Computed values

Y8FeGa2 [C2/m] / r2SCAN / mean atomic volume 27 Å3/atom
TiAl3 [No. 139] / r2SCAN / imaginary part of the interband dielectric function at 0.5 eV 42 / imaginary part of the interband dielectric function at 0.75 eV 33 / imaginary part of the interband dielectric function at 1 eV 20 / imaginary part of the interband dielectric function at 1.25 eV 24 / imaginary part of the interband dielectric function at 1.5 eV 27 / imaginary part of the interband dielectric function at 2 eV 26
CuMg30CrO32 [No. 123] / r2SCAN+U shifted to the HSE06 gap / refractive index in the long-wavelength limit 1.71 / electronic dielectric constant 2.94 / index of refraction at 589 nm 1.74 / birefringence in the long-wavelength limit 0.074 / birefringence at 589 nm 0.107 / Abbe number 31
Ba6Au5Ge [No. 65] / r2SCAN / DOS at the Fermi level 0.83 per eV per atom
NbNi5 [No. 65] / r2SCAN (remark: metallic, and in good metals electrons carry most of the heat) / B/G 2.42 / longitudinal elastic wave velocity (vl) 6.14 km s⁻¹ / transverse acoustic velocity 3.17 km s⁻¹ / Debye velocity 3.55 km s⁻¹ / θD 468 K / lower limit of lattice thermal conductivity 1.4 W/m·K
Ca2Pt3CuSb4 [No. 115] / r2SCAN / avg. Bader vol. (Ca) 15.0 Å^3 / avg. Bader vol. (Pt) 26.8 Å^3 / avg. Bader vol. (Cu) 16.1 Å^3 / avg. Bader vol. (Sb) 24.4 Å^3
Cs3K2HgF9 [No. 164] / r2SCAN / Js 0.072 T
ZnSc6Se3S2 [No. 12] / r2SCAN / avg. Bader vol. (Zn) 27.7 Å^3 / avg. Bader vol. (Sc) 11.4 Å^3 / avg. Bader vol. (Se) 28.9 Å^3 / avg. Bader vol. (S) 25.6 Å^3
RbNaPbO3 [No. 15] / r2SCAN shifted to the HSE06 gap / refractive index at 589 nm normal to the bc plane 1.92 / index of refraction for c-polarized light (589 nm) 1.99 / refractive index along the b axis at 589 nm 2.03
Cs2NaAcI6 [No. 225] / r2SCAN+rVV10 / mean atomic volume 49 Å3/atom
C10H7ClN4 [No. 2] / r2SCAN with spin–orbit coupling / spin splitting of the valence band 0.00 meV / spin-splitting parameter α of the valence band 0.00 eV Å / SOC-induced conduction-band spin splitting 0.00 meV / k-linear conduction-band spin-splitting coefficient 0.00 eV Å
MgGeO3 [Pmma] / r2SCAN with spin–orbit coupling / spin splitting of the valence band 0.00 meV / spin-splitting parameter α of the valence band 0.00 eV Å / SOC-induced conduction-band spin splitting 0.00 meV / k-linear conduction-band spin-splitting coefficient 0.00 eV Å
Ba6Co25S27 [No. 2] / r2SCAN / CBM effective mass 7.50 m₀
CrTiTaO6 [No. 102] / r2SCAN+U / average spin moment ms per Cr site including the moments it induces 3 μ_B
Ca2IrSi [No. 38] / r2SCAN / mean atoms-in-molecules (AIM) charge on Ca 1.37 e / mean atoms-in-molecules (AIM) charge on Ir -2.64 e / mean atoms-in-molecules (AIM) charge on Si -0.09 e
Ba2CaPt2 [No. 71] / r2SCAN / reflectivity at 450 nm 39 % / reflectivity at 550 nm 37 % / reflectivity at 633 nm 43 % / reflectivity at 650 nm 44 %